First-principles data

Fe(110) covered by ferroelectric orthorhombic ZrO2(110) by r2SCAN+rVV10 (remark: this method missed its lab check) => high-frequency relative permittivity ε∞ of the film normal to the interface 5.12
ZrN(100) covered by CaF2(110) by r2SCAN+rVV10 (remark: carriers leaked into the film; this method missed its lab check) => high-frequency relative permittivity ε∞ of the film normal to the interface 2.21
Ag(100) covered by monoclinic ZrO2(110) by r2SCAN+rVV10 (remark: this method missed its lab check) => high-frequency relative permittivity ε∞ of the film normal to the interface 4.99
ZrN(100) covered by AlGaN2(010) by r2SCAN+rVV10 (remark: this method missed its lab check) => high-frequency relative permittivity ε∞ of the film normal to the interface 4.76
Fe(110) covered by ferroelectric orthorhombic HfO2(110) by r2SCAN+rVV10 (remark: this method missed its lab check) => high-frequency relative permittivity ε∞ of the film normal to the interface 4.78
Ti(10-10) covered by HfSiO4(110) by r2SCAN+rVV10 (remark: this method missed its lab check) => high-frequency relative permittivity ε∞ of the film normal to the interface 3.67
1L GaSe covered by YOF(0001) by r2SCAN+rVV10 (remark: this method missed its lab check) => high-frequency relative permittivity ε∞ of the film normal to the interface 3.11
RuAl(111) covered by rhombohedral Al2O3(0001) by r2SCAN+rVV10 (remark: this method missed its lab check) => high-frequency relative permittivity ε∞ of the film normal to the interface 3.09
Si(111) covered by a-SiO2, slab 2 of 3 by r2SCAN+rVV10 (remark: not checked against measurements) => high-frequency relative permittivity ε∞ of the film normal to the interface 2.36
Pnma SrHfO3(010) on Fm-3m VN(100) by r2SCAN+rVV10 (remark: this method missed its lab check) => high-frequency relative permittivity ε∞ of the film normal to the interface 4.09
Ta(100) covered by TeO2(101) by r2SCAN+rVV10 (remark: this method missed its lab check) => high-frequency relative permittivity ε∞ of the film normal to the interface 5.27
Pnma SrHfO3(001) on monolayer WSe2 by r2SCAN+rVV10 (remark: this method missed its lab check) => high-frequency relative permittivity ε∞ of the film normal to the interface 4.13
HfN(100) covered by La2SiO5(010) by r2SCAN+rVV10 (remark: carriers leaked into the film; this method missed its lab check) => high-frequency relative permittivity ε∞ of the film normal to the interface 3.66
cubic TaN(100) covered by HfSiO4(110) by r2SCAN+rVV10 (remark: this method missed its lab check) => high-frequency relative permittivity ε∞ of the film normal to the interface 3.67
Ag(110) covered by ferroelectric orthorhombic HfO2(110) by r2SCAN+rVV10 (remark: this method missed its lab check) => high-frequency relative permittivity ε∞ of the film normal to the interface 4.78
Ti(10-10) covered by ZrSiO4(110) by r2SCAN+rVV10 (remark: this method missed its lab check) => high-frequency relative permittivity ε∞ of the film normal to the interface 3.83
Pca21 HfO2(100) on Fm-3m TiC(100) by r2SCAN+rVV10 (remark: this method missed its lab check) => high-frequency relative permittivity ε∞ of the film normal to the interface 4.64
Ru(10-11) covered by cubic C(100) by r2SCAN+rVV10 (remark: carriers leaked into the film; this method missed its lab check) => high-frequency relative permittivity ε∞ of the film normal to the interface 5.88
WC(11-20) covered by rhombohedral Ga2O3(0001) by r2SCAN+rVV10 (remark: this method missed its lab check) => high-frequency relative permittivity ε∞ of the film normal to the interface 3.95
Ti(0001) covered by Si2CN4(100), which rearranged by r2SCAN+rVV10 (remark: this method missed its lab check) => high-frequency relative permittivity ε∞ of the film normal to the interface 2.89
hexagonal Co(10-11) covered by Zr3GeO8(103) by r2SCAN+rVV10 (remark: this method missed its lab check) => high-frequency relative permittivity ε∞ of the film normal to the interface 4.68
MoN(10-10) covered by tetragonal ZrO2(001) by r2SCAN+rVV10 (remark: this method missed its lab check) => high-frequency relative permittivity ε∞ of the film normal to the interface 4.74
VN(100) covered by LaYO3(100) by r2SCAN+rVV10 (remark: this method missed its lab check) => high-frequency relative permittivity ε∞ of the film normal to the interface 4.32
1L MoS2 covered by SiO2(101) (P41212) by r2SCAN+rVV10 (remark: this method missed its lab check) => high-frequency relative permittivity ε∞ of the film normal to the interface 2.25
1L MoSe2 covered by LaOF(100) by r2SCAN+rVV10 (remark: this method missed its lab check) => high-frequency relative permittivity ε∞ of the film normal to the interface 3.55
Pt(111) covered by ferroelectric orthorhombic HfO2(210) by r2SCAN+rVV10 (remark: this method missed its lab check) => high-frequency relative permittivity ε∞ of the film normal to the interface 4.70
RuO2(100) covered by cubic LaAlO3(110) (distorted by relaxation) by r2SCAN+rVV10 (remark: this method missed its lab check) => high-frequency relative permittivity ε∞ of the film normal to the interface 4.46
Ru(10-10) covered by AlF3(11-20) by r2SCAN+rVV10 (remark: this method missed its lab check) => high-frequency relative permittivity ε∞ of the film normal to the interface 1.98
Mo(100) covered by LaOBr(001) by r2SCAN+rVV10 (remark: carriers leaked into the film; this method missed its lab check) => high-frequency relative permittivity ε∞ of the film normal to the interface 4.27
NiAl(110) covered by cubic HfO2(110) (distorted by relaxation) by r2SCAN+rVV10 (remark: this method missed its lab check) => high-frequency relative permittivity ε∞ of the film normal to the interface 4.76
hexagonal Co(0001) covered by SrF2(111) by r2SCAN+rVV10 (remark: this method missed its lab check) => high-frequency relative permittivity ε∞ of the film normal to the interface 2.18
Aea2 Si2CN4(100) on Pm-3m FeCo(110) by r2SCAN+rVV10 (remark: this method missed its lab check) => high-frequency relative permittivity ε∞ of the film normal to the interface 2.88